Simulation summary

We ran rev-vdW-DF2//r²SCAN+rVV10 on [AlMe2(OiPr)]2 adsorbed on hydroxylated α-Al2O3(0001), with 15.3 bridging OH per nm² (coverage 0.73 per nm², intact) (remark: not checked against measurements) and found that its energy of adsorption, negative when adsorption is favorable is -0.77 eV.

We ran ωB97M-V//r²SCAN+rVV10 on BCl3 adsorbed on OH-terminated amorphous SiO2 (4.1 OH nm⁻²) (coverage 0.69 per nm², intact) (remark: the same calculation in r2SCAN+rVV10 missed its lab check; one small patch, and a learned potential made the glass; the surface is metastable, as it has a lower form) and found that its energy of adsorption, negative when adsorption is favorable is -0.80 eV.

We ran optB88-vdW//rev-vdW-DF2 on MoOI2/Mo(111) (remark: the same calculation in rev-vdW-DF2 missed its lab check; a bond is so stretched that an adsorbate may be little more than its pieces) and found that its Ead (negative = bound) is -7.16 eV and its ΔEf [Mo(s), HI(g), H2O(g), H2(g) reference] is -6.50 eV.

When CH4 adsorbed on bare β-Ga2O3(010) (coverage 0.73 per nm², intact) is calculated with RPBE-D3//r²SCAN+rVV10 (remark: the surface is metastable, as it has a lower form), the energy of adsorption, negative when adsorption is favorable is -0.21 eV.

We ran RPBE on HCl adsorbed on Ir(111), with a quarter layer of O in fcc hollows (2×2) (coverage 0.98 per nm², intact) (remark: not checked against measurements; at best metastable, as a reacted form is lower in r2SCAN+rVV10) and found that its energy of adsorption, negative when adsorption is favorable is -0.06 eV.

When SiH3(NMe2) adsorbed on Si(111), with one CH3 on each top Si atom (coverage 0.87 per nm², intact) is calculated with ωB97M-V//r²SCAN+rVV10 (remark: not checked against measurements), the energy of adsorption, negative when adsorption is favorable is -0.41 eV.

When SiCl(CH3)3 adsorbed on Ru(0001) is calculated with optB88-vdW//rev-vdW-DF2 (remark: the same calculation in rev-vdW-DF2 missed its lab check), the Ead (negative = bound) is -0.78 eV and the formation energy relative to CH4(g), SiH4(g), HCl(g) and H2(g) is -1.16 eV.

We ran optB88-vdW//rev-vdW-DF2 on Al(Me-amd)(CH3)2 adsorbed on Al/Rh-terminated RhAl(110) (Me-amd: N,N'-dimethylacetamidinate) (remark: the same calculation in rev-vdW-DF2 missed its lab check) and found that its Ead (negative = bound) is -1.72 eV and its ΔEf [Al(s), CH4(g), NH3(g), H2(g) reference] is 2.57 eV.